AlN(0001) with 3/4 ML of F (1 ML = one per top-layer Al atom), surface Al atom (bonded to 3 N, and to C of the adsorbate; 1.7 Å below the adsorbate-free surface's top heavy atom) beside intact adsorbed AlMe2Cl, adsorption density 1.00 nm⁻² | r2SCAN ΔSCF on r2SCAN+rVV10 geometries (remark: its lab check passed, but had no case like this; the slab has an unscreened polarization field; at best metastable, as a reacted form is lower; a bond of the surface opens) | final-state (screening) part of the Al 2p3/2 shift (relative to the substrate's own line): 0.07 eV